DFT results

formula	symmetry	method	remark	result
rhombohedral ZrIn3Y3Se8	R-3m, No. 166	r²SCAN+SOC	The undoped crystal's own electrons and holes change the coefficient by 10 μV/K or more up to 10¹⁸ per cm³ at 300 K, up to 10¹⁹ at 600 K and up to 10¹⁹ at 900 K, and the second set's often at heavier doping and lower temperature too. Those values hang on the gap, and on giving electrons and holes the same relaxation time. r2SCAN usually makes a gap too narrow. HSE06 gives these bands a gap of 0.48 eV	undoped Seebeck coefficient (300 K) 180 μV/K; undoped Seebeck coefficient (600 K) 117 μV/K; undoped Seebeck coefficient (900 K) 99 μV/K
rhombohedral InBi3S6	R3m, No. 160	HSE06+SOC	-	undoped Seebeck coefficient (600 K) -364 μV/K; undoped Seebeck coefficient (900 K) -293 μV/K